First-principles data

Compound & Space group & System & Functional & Result & experiment \\
\hline
Sr3Al2O6 & I4/mmm & - & rigid-ion Morse (force field) & lowest zone-centre optic mode frequency (negative when imaginary) 80.98 cm-1 & - \\
Y2FeIr4P3 & P-4m2 & point defect Ni_Fe, 1 out of 4 & HSE12 & average DOS within approximately ±0.4 eV of the Fermi level 0.178 states/eV per atom; spin polarization P close to the Fermi level 1.59 %; net μ_spin per cell 9.812 μB; largest local spin magnetic moment μ_spin 3.293 μB & - \\
wurtzite InAs & P63mc & - & HSE06 & C33 115.4 GPa; C44 24.67 GPa; Poisson's ratio from the Hill-averaged bulk and shear moduli 0.282; polycrystalline P-wave velocity 4.192 km/s; aggregate shear-wave velocity VS 2.309 km/s; Debye temperature from elastic constants 250.9 K & InAs (F-43m): Poisson's ratio 0.28 (polycrystal), longitudinal speed of sound 4.35 km/s, transverse speed of sound 2.35 km/s; InAs (sphalerite, F-43m): Debye temperature 249 K \\
Ga2Al5Sb7 & R3m & point defect Pb_Al (site 3 of 5), doped with 6.67% lead & HSE06 & calculated largest gap near EF 0.383 eV; calculated energy separation between the highest filled and lowest empty states 0.000 eV; largest local spin magnetic moment μ_spin 0.123 μB & - \\